{"formula": "PtMgCaGe2", "sg": "#119", "xc": "hybrid DFT (HSE06)", "elastic constant C33 [GPa]": 179.4, "elastic constant C44 [GPa]": 54.27, "Poisson's ratio (Hill average)": 0.263, "longitudinal speed of sound in a polycrystal [km/s]": 4.626, "transverse speed of sound in a polycrystal [km/s]": 2.623, "elastic Debye temperature [K]": 323.6}
{"formula": "Ag2Al2Se3Te", "sg": "C2", "case": "-2% biaxial strain in the (001) plane", "xc": "AK13", "calculated smallest direct gap [eV]": 2.632}